DFT results

With r²SCAN, for the best-conducting or the mean polarisation, we obtain for F8N3O5Ti8 in No. 47 (remark: above a zero of ε1 at 0.79 eV that is too damped to count) an energy ħω_pl of the lowest plasma resonance (highest-conductivity or mean polarisation) of 11.07 eV.
With r²SCAN, for the best-conducting or the mean polarisation, we obtain for C14 Laves phase MgZn2 (remark: above a zero of ε1 at 0.69 eV that is too damped to count) an energy ħω_pl of the lowest plasma resonance (highest-conductivity or mean polarisation) of 12.20 eV.
Calculations on Ba4Bi3O12Pb in No. 148 with r²SCAN+rVV10, for the best-conducting or the mean polarisation yield an energy ħω_pl of the lowest plasma resonance (highest-conductivity or mean polarisation) of 1.70 eV.
Calculations on AlZr6N4 in Cmcm with r²SCAN, for the best-conducting or the mean polarisation (remark: above a zero of ε1 at 0.82 eV that is too damped to count) yield an energy ħω_pl of the lowest plasma resonance (highest-conductivity or mean polarisation) of 15.54 eV.
Calculations on Cu11Zn3GeS15 in Cm (wavelength: 555, thickness: 200) with r²SCAN, for the best-conducting or the mean polarisation yield an energy ħω_pl of the lowest plasma resonance (highest-conductivity or mean polarisation) of 1.96 eV.
Calculations on GaI2SiY2 in No. 156 with r²SCAN, for the best-conducting or the mean polarisation (remark: above a zero of ε1 at 0.87 eV that is too damped to count) yield an energy ħω_pl of the lowest plasma resonance (highest-conductivity or mean polarisation) of 15.68 eV.
Calculations on Ba4Bi3O12Si in No. 148 (wavelength: 555, thickness: 200) with r²SCAN, for the best-conducting or the mean polarisation yield an energy ħω_pl of the lowest plasma resonance (highest-conductivity or mean polarisation) of 0.91 eV.
With r²SCAN, for the best-conducting or the mean polarisation, we obtain for AuCs7ORb2 in No. 63 (wavelength: 633, thickness: 10) an energy ħω_pl of the lowest plasma resonance (highest-conductivity or mean polarisation) of 2.00 eV.
With r²SCAN, for the best-conducting or the mean polarisation, we obtain for ε-Cu15Si4 an energy ħω_pl of the lowest plasma resonance (highest-conductivity or mean polarisation) of 17.17 eV.
Calculations on Cd12In12Na5 in No. 187 with r²SCAN, for the best-conducting or the mean polarisation yield an energy ħω_pl of the lowest plasma resonance (highest-conductivity or mean polarisation) of 9.09 eV.
Calculations on Ge2N8Ti9 in No. 164 with r²SCAN, for the best-conducting or the mean polarisation (remark: above a zero of ε1 at 3.42 eV that is too damped to count) yield an energy ħω_pl of the lowest plasma resonance (highest-conductivity or mean polarisation) of 12.90 eV.
With r²SCAN+rVV10, for the best-conducting or the mean polarisation, we obtain for Cu2LiTe4Zn in No. 121 an energy ħω_pl of the lowest plasma resonance (highest-conductivity or mean polarisation) of 2.17 eV.
Calculations on CNZr2 in No. 141 with r²SCAN, for the best-conducting or the mean polarisation (remark: above a zero of ε1 at 2.05 eV that is too damped to count) yield an energy ħω_pl of the lowest plasma resonance (highest-conductivity or mean polarisation) of 15.87 eV.
With r²SCAN, for the best-conducting or the mean polarisation, we obtain for Li2BaY4Te6 in R3m (remark: above a zero of ε1 at 1.82 eV that is too damped to count) an energy ħω_pl of the lowest plasma resonance (highest-conductivity or mean polarisation) of 14.25 eV.
With r²SCAN, for the best-conducting or the mean polarisation, we obtain for FO4Ti3 in No. 71 an energy ħω_pl of the lowest plasma resonance (highest-conductivity or mean polarisation) of 2.79 eV.
Calculations on LaSm2Th4N7 in P1 with r²SCAN, for the best-conducting or the mean polarisation yield an energy ħω_pl of the lowest plasma resonance (highest-conductivity or mean polarisation) of 2.08 eV.
With r²SCAN, for the best-conducting or the mean polarisation, we obtain for Cs9Pt3In5 in P-6m2 (wavelength: 633, thickness: 10) (remark: above a zero of ε1 at 1.07 eV that is too damped to count) an energy ħω_pl of the lowest plasma resonance (highest-conductivity or mean polarisation) of 2.89 eV.
Calculations on NbO3Sr in No. 74 with r²SCAN, for the best-conducting or the mean polarisation yield an energy ħω_pl of the lowest plasma resonance (highest-conductivity or mean polarisation) of 2.22 eV.
With r²SCAN+rVV10, for the best-conducting or the mean polarisation, we obtain for Hf3MgS6 in No. 12 an energy ħω_pl of the lowest plasma resonance (highest-conductivity or mean polarisation) of 1.68 eV.
With PBEsol, for the best-conducting or the mean polarisation, we obtain for B6Be12Si in No. 8 (wavelength: 633, thickness: 10) an energy ħω_pl of the lowest plasma resonance (highest-conductivity or mean polarisation) of 2.06 eV.
Calculations on Al4MgPt2 in No. 166 (wavelength: 800, thickness: 10) with PBEsol, for the best-conducting or the mean polarisation yield an energy ħω_pl of the lowest plasma resonance (highest-conductivity or mean polarisation) of 1.79 eV.
Calculations on GaK2Na6Pd in No. 129 with r²SCAN, for the best-conducting or the mean polarisation yield an energy ħω_pl of the lowest plasma resonance (highest-conductivity or mean polarisation) of 5.57 eV.
Calculations on BiLi8Na4Sn3 in No. 221 with r²SCAN, for the best-conducting or the mean polarisation yield an energy ħω_pl of the lowest plasma resonance (highest-conductivity or mean polarisation) of 1.77 eV.
With r²SCAN, for the best-conducting or the mean polarisation, we obtain for Ca7LaPt2 in No. 12 (wavelength: 633, thickness: 10) (remark: above a zero of ε1 at 3.39 eV that is too damped to count) an energy ħω_pl of the lowest plasma resonance (highest-conductivity or mean polarisation) of 9.89 eV.